crystal & system & functional & remark & C 1s core-level binding energy (CLBE, from the surface's pre-adsorption vacuum level, aligned to one measured peak) [eV] \\
\hline
hydroxyl-terminated α-Al2O3(0001) at a bridging OH coverage of 15.3 nm⁻² & C atom (in a molecule with no bond to the surface; bonded to 3 H and N; one of 6 alike) of intact adsorbed ZrCp(NMe2)3, adsorption density 0.73 nm⁻² & HSE06 ΔSCF on r2SCAN+rVV10 geometries & its lab check passed, but had no case like this & 289.58 \\